Computed values

Au3Cl2Br in I4/mmm was studied in PET-OMAD-S (machine-learned potential), where its enthalpy of formation equals 0.2 eV/atom.